DFT results

1. ZrHfMg₂O₆ (#225): r²SCAN calculated density 5.110 g/cc, average nearest-neighbor distance 2.199 Å, unit-cell edge length a 8.136 Å, ⟨d⟩ from the Mg site to its 12 NNs 2.877 Å
2. NiCoMn₂ (#47), at a pressure of 12 GPa: GGA-PBE DOS near EF (about ±0.4 eV) 1.236 states/eV per atom, maximum site-projected spin moment 2.138 μ_B
3. Sc₃YIn₄N₈ (#156), ε_biax = -3% in the (11-20) plane: HSE theoretical band gap Eg 1.7 eV
4. In4AlN2Sb3 (R3m): r²SCAN volume 25 Å³/atom
5. ZrHf₄C₂N₃ (#44), ε_biax = -3% in the (001) plane: PET-OMat-S (machine-learned potential) energy relative to the unstrained structure 36.81 meV per atom, mean biaxial stress (tension positive) -17.13 GPa
6. Zn₂FeLa (#123): PET-OMat-S (machine-learned potential) (remark: not the ground state) bulk modulus 64 GPa
7. ordered VGe₀.₂₅Sn₀.₇₅ (#8): GGA-PBEsol ΔHf 0.3 eV per atom
8. W₃Ti (#12), uniaxial strain ε = -2% along [010]: EAM (force field) energy relative to the unstrained structure 6.775 meV per atom, applied uniaxial stress (σ > 0 for tension) -6.631 GPa
9. CsCl-type LiAu (#221): GGA-PBE volume 15 Å³/atom
10. PdPt₅Ge₂Si (#38): GGA-PBEsol unit-cell edge length a 3.561 Å, length of lattice vector b 11.40 Å, unit-cell edge length c 6.577 Å, calculated density 15.62 g/cc, average nearest-neighbor distance 2.486 Å, shortest Pd–X distance (X in the first shell) 2.547 Å
11. Al₃GaIn₂P₆ (#8): PET-OMat-S (machine-learned potential) Voigt–Reuss–Hill shear modulus 40.56 GPa, polycrystalline Young's modulus (Hill) 102.5 GPa
12. GaAgK₂F₆ (#225): GGA-PBE theoretical minimum direct band gap 2.091 eV